DFT results

crystal & symmetry & case & functional & remark & result & experiment \\
\hline
LaBrI$_{2}$ & - & selenium at the bromine position in a sheet, on 1 of 8 sublattice sites & DFT (r2SCAN) & - & net spin magnetization integrated over the cell 1 μ_B; largest single-site spin moment (m$_{max}$) 0.662 μ_B & - \\
Ti$_{2}$PdN & R$\bar{3}$m & neutral nitrogen vacancy, 28-atom simulation cell & r²SCAN+SOC & doubtful: the average over energy may be far from the value at the Fermi level itself, and can even change the other way & density of states within about 0.4 eV of the Fermi energy 0.714 states/eV per atom & - \\
Au2Cu3 & Immm & (110) surface, 8.6 Å film & DFT (r2SCAN) & - & surface energy per unit area 1.2 J/m² & Cu0.6Au0.4 (alloy): mean surface energy 0.93 J/m² (1123 K) \\
Ga$_{2}$Al$_{2}$P$_{3}$As & Pm & neutral phosphorus vacancy (site 3 of 3), 32-atom supercell, elemental reference states & TM & doubtful: it includes the strain energy of another functional's geometry & formation energy 3.9 eV & - \\
Ti$_{2}$IrO$_{5}$ & C2/m & - & DFT (PBEsol) & - & density of states within about 0.4 eV of the Fermi energy 0.316 states/eV per atom; spin polarization ratio near the Fermi energy 2.69 %; largest single-site spin moment (m$_{max}$) 0.135 μ_B & - \\
MgCdTe$_{2}$(110) slab & Pmc2$_{1}$ & 7.9 Å thick film & BLYP+D3(BJ) & - & E$_{vac}$ − E$_{CBM}$ 3.2 eV & - \\
ScAlGe(100) slab & C2/m & 12.3 Å thick film & DFT (PBEsol) & - & vacuum work function 3.6 eV & - \\
GeSi$_{3}$C & R3m & aluminum at the silicon position (site 3 of 6), on 1 of 18 sublattice sites & HSEsol & - & density of states within about 0.4 eV of the Fermi energy 0.082 states/eV per atom & - \\
HfW$_{3}$N$_{2}$ & P4mm & bismuth at the tungsten position (site 3 of 3), Bi doping level: 4.17% & DFT (r2SCAN) & - & density of states within about 0.4 eV of the Fermi energy 0.283 states/eV per atom & - \\
GaAl$_{5}$N$_{4}$P$_{2}$ & Cm & germanium at the phosphorus position (site 2 of 2), on 1 of 8 sublattice sites & AK13 & - & largest single-site spin moment (m$_{max}$) 0.296 μ_B & - \\
Ba$_{4}$RhO$_{6}$ & I4/mmm & - & N12 & - & density of states within about 0.4 eV of the Fermi energy 0.405 states/eV per atom & - \\
ZnCrPO5 & P-1 & neutral O vacancy (site 1 of 3), 32-atom cell & r²SCAN+rVV10 & - & net spin magnetization integrated over the cell 0.000 μ_B; largest single-site spin moment (m$_{max}$) 2.561 μ_B & - \\
TiTa$_{2}$NbC$_{4}$ & P4/mmm & - & DFT (r2SCAN) & - & density of states within about 0.4 eV of the Fermi energy 0.307 states/eV per atom & - \\
Ag$_{3}$NO$_{3}$Se & R3c & antimony at the selenium position, on 1 of 4 sublattice sites & DFT (PBEsol) & doubtful & net spin magnetization integrated over the cell 0.380 μ_B; largest single-site spin moment (m$_{max}$) 0.028 μ_B & - \\
YLuCu$_{2}$C$_{2}$ & Fmmm & - & DFT (r2SCAN) & - & avg. distance from Lu to its 4 NNs 2.467 angstrom & - \\
ZrSe3 & P21/m & Ir substituting for Se (site 3 of 3), 1 in 24 & rVV10 & - & substitution energy 3.4 eV & - \\
V$_{3}$O$_{7}$ & Pmmn & - & HSE06+D3(BJ) & - & calculated widest band gap in the vicinity of the Fermi level 1.421 eV; calculated E$_{gap}$ (HOMO-LUMO) 1.385 eV; largest single-site spin moment (m$_{max}$) 0.745 μ_B & - \\
Fe$_{6}$Co$_{2}$N(101) slab & I4/mmm & 4.1 Å thick film & hybrid DFT (HSE06) & - & magnetic moment 2.5 Bohr magnetons per atom & - \\
TiCu4 & Pnma & (001) surface, 6.4 Å film & r²SCAN+rVV10 & - & surface energy per unit area 2.3 J/m² & - \\
Ti$_{2}$Pd$_{2}$InBi & I$\bar{4}$2d & - & DFT (r2SCAN) & - & formation energy per atom -0.5 eV per atom & - \\
Cd$_{3}$HgSe$_{2}$Te$_{2}$ & Amm2 & neutral interstitial oxygen, 32-atom simulation cell & TASK & - & calculated widest band gap in the vicinity of the Fermi level 1.183 eV; calculated E$_{gap}$ (HOMO-LUMO) 1.183 eV & - \\
PtSbAs & P213 & neutral Pt-on-As antisite, 48-atom cell, from the pure elements & DFT (r2SCAN) & - & formation energy 1.8 eV & - \\
Hf$_{2}$Ti$_{4}$In$_{3}$ & C2/m & - & DFT (r2SCAN) & - & formation energy per atom -0.2 eV per atom & - \\
WSi$_{2}$C$_{3}$ & P3m1 & neutral interstitial hydrogen, 24-atom simulation cell & TM & - & density of states within about 0.4 eV of the Fermi energy 0.284 states/eV per atom & - \\